{"formula": "gaseous AlH3(PH3)⁺", "case": "doublet, cation of: trihydrido(phosphine)aluminium", "xc": "ωB97X-D3(BJ)", "highest Hirshfeld spin population on one lone H on the central Al": 0.29, "Hirshfeld spin population on the phosphine ligand": 0.04}